{"compound": "Ti-Ru-Rh compound Ti2RuRh", "space_group": "Fm-3m, No. 225", "system": "(110) surface plane, 10.8 Å film", "method": "PBEsol", "surface energy σ [J/m2]": 2.20}
{"compound": "Ti-Mn-Pt compound Ti5MnPt6", "space_group": "Immm, No. 71", "system": "(001) surface plane, 11.8 Å film", "method": "BEEF-vdW", "average DOS within approximately ±0.2 eV of the Fermi level [states/eV per atom]": 1.162, "spin polarization near the Fermi level [%]": -10.22, "maximum local spin moment [Bohr magnetons]": 3.493}
{"compound": "A15 Cr3Ge", "system": "Pb_Cr, 1 in 24", "method": "r2SCAN", "average DOS within approximately ±0.4 eV of the Fermi level [states/eV per atom]": 0.800}
{"compound": "MoB", "space_group": "I41/amd", "system": "(100) surface, 4.7 Å film", "method": "HSE06", "E_vac − E_F [eV]": 4.15}
{"compound": "As3B5Sb2", "space_group": "C2, No. 5", "method": "PET-MAD-S 1.6 (machine-learned potential)", "cell volume per atom [A^3/atom]": 15.3}
{"compound": "cobalt bismuth oxide Co2BiO6", "space_group": "P-31m, No. 162", "method": "HSE06", "average DOS within approximately ±0.4 eV of the Fermi level [states/eV per atom]": 0.231, "spin polarization near the Fermi level [%]": -88.69, "maximum local spin moment [Bohr magnetons]": 0.305}
{"compound": "tantalum titanium carbide TaTi3C4", "space_group": "Cmmm, No. 65", "system": "neutral V_Ta, 48-atom cell, from the pure elements", "method": "PBEsol", "remark": "doubtful", "defect formation energy [eV]": 8.14}
{"compound": "Mg-La-Ag compound Mg5LaAg4", "space_group": "P4/mmm, No. 123", "method": "PET-MAD-S 1.6 (machine-learned potential)", "cell volume per atom [A^3/atom]": 20.2}
{"compound": "B2O6PtSr", "space_group": "R-3, No. 148", "system": "Co_B, 1 in 8", "method": "HSE06", "remark": "doubtful: two programs disagree under PBEsol", "lattice constant a [Å]": 4.890, "c-axis lattice parameter [Å]": 16.88, "avg. dopant–NN distance (3 neighbors) [Å]": 1.824, "relative change in mean atomic volume [%]": 1.658}
{"compound": "rutile VO2", "space_group": "P42/mnm", "system": "Se substituting for O, 12.5% Se", "method": "r2SCAN", "average DOS within approximately ±0.4 eV of the Fermi level [states/eV per atom]": 0.271, "spin polarization near the Fermi level [%]": 99.55, "M_tot per cell [Bohr magnetons]": 4, "maximum local spin moment [Bohr magnetons]": 1.122}
{"compound": "Mn4PdNi5", "space_group": "Pmmm", "method": "PBEsol", "bulk modulus B [GPa]": 179}
{"compound": "Zn3Al", "space_group": "P4/mmm", "method": "PBEsol", "remark": "without LO-TO splitting", "highest-frequency Γ mode without LO–TO splitting [cm^-1]": 234}
{"compound": "Pt-Cu-Zn compound PtCuZn3", "space_group": "C2/c, No. 15", "method": "r2SCAN", "cell volume per atom [A^3/atom]": 13.5}
{"compound": "L12 Rh3V", "system": "Cu_V, 1 in 8", "method": "PBEsol", "average DOS within approximately ±0.4 eV of the Fermi level [states/eV per atom]": 0.825}
{"compound": "titanium cobalt nickel silicide Ti2Co2NiSi4", "space_group": "P-3m1, No. 164", "system": "Cu_Co, 25% Cu", "method": "r2SCAN", "remark": "doubtful: the average over energy may be far from the value at the Fermi level itself, and can even change the other way", "average DOS within approximately ±0.4 eV of the Fermi level [states/eV per atom]": 0.386}
{"compound": "francium zinc arsenide FrZnAs", "space_group": "P63/mmc, No. 194", "method": "RS-DDH", "calculated max. energy gap near E_F [eV]": 0.571, "calculated energy gap between occupied and unoccupied states [eV]": 0.571}
{"compound": "Ti3IrPdIn3", "space_group": "P-6", "method": "r2SCAN", "lattice constant a [Å]": 7.358, "c-axis lattice parameter [Å]": 3.057}
{"compound": "Ti5Al2C2N", "space_group": "R-3m", "system": "Nb substituting for Ti (next to 3 C), 1 in 20", "method": "HISS", "average DOS within approximately ±0.4 eV of the Fermi level [states/eV per atom]": 0.275}
{"compound": "Sr-Pt-Al compound Sr2PtAl", "space_group": "R3m, No. 160", "system": "(11-20) surface plane, 8.7 Å film", "method": "HSE06", "calculated VBM–CBM gap [eV]": 0.00}
{"compound": "Ru-Pt compound Ru5Pt2", "space_group": "Immm, No. 71", "system": "(010) surface plane, 7.6 Å film", "method": "HSE06", "average DOS within approximately ±0.2 eV of the Fermi level [states/eV per atom]": 0.864}
{"compound": "Fe-Co-Pt compound Fe3Co3Pt2", "space_group": "Fmmm, No. 69", "method": "r2SCAN", "remark": "doubtful: it relaxed to a cell whose proportions differ from the given one's by over 8%", "net magnetic moment μ [μB/atom]": 1.96}
{"compound": "In2AlPSb2", "space_group": "I-4m2", "system": "Si substituting for Al, 1 in 5", "method": "PBEsol", "remark": "doubtful", "ΔE_sub [eV]": 1.05}
{"compound": "Ga5NAs4", "space_group": "Imm2", "system": "(100) surface, 3.8 Å film", "method": "r²SCAN+SOC", "IP [eV]": 5.75}
{"compound": "F2HLi", "space_group": "R-3m, No. 166", "system": "neutral V_Li, 32-atom cell", "method": "LDA", "M_tot per cell [Bohr magnetons]": 1, "maximum local spin moment [Bohr magnetons]": 0.103}
{"compound": "CaTiF6 (calcium hexafluorotitanate)", "space_group": "R-3, No. 148", "system": "In_Ti, 1 in 4", "method": "mBEEF", "maximum local spin moment [Bohr magnetons]": 0.122}
{"compound": "Mg-Pt-Ag compound Mg6Pt2Ag", "space_group": "P-3m1, No. 164", "system": "(10-10) surface plane, 4.0 Å film", "method": "PBEsol", "remark": "doubtful", "average DOS within approximately ±0.2 eV of the Fermi level [states/eV per atom]": 0.415}
{"compound": "W-Mo-Mn compound W3MoMn8", "space_group": "P3m1, No. 156", "method": "r²SCAN+rVV10", "average DOS within approximately ±0.4 eV of the Fermi level [states/eV per atom]": 1.200}
{"compound": "rubidium manganese iodide RbMnI3", "space_group": "P63/mmc, No. 194", "system": "Co_Mn, 1 in 6", "method": "PBEsol", "calculated max. energy gap near E_F [eV]": 1.159, "calculated energy gap between occupied and unoccupied states [eV]": 0.000}
{"compound": "iron cobalt germanide FeCo3Ge", "space_group": "Cmcm, No. 63", "system": "(001) surface plane, 7.9 Å film", "method": "MS-B86bl", "calculated VBM–CBM gap [eV]": 0.00}
{"compound": "C2N4Si", "space_group": "Pn-3m, No. 224", "system": "Ge_C, 1 in 16", "method": "HSE06", "calculated max. energy gap near E_F [eV]": 4.060, "calculated energy gap between occupied and unoccupied states [eV]": 4.060}
{"compound": "AlAs2In2P", "space_group": "I-4m2, No. 119", "system": "(100) surface plane, 6.2 Å film", "method": "TPSS", "remark": "doubtful: it includes the strain energy of another functional's geometry", "surface energy σ [J/m2]": 0.62}
{"compound": "CdSeSnTe", "space_group": "R3m, No. 160", "system": "ultrathin sheet, 4 layers", "method": "rev-vdW-DF2", "remark": "doubtful", "E_vac − E_F [eV]": 4.71}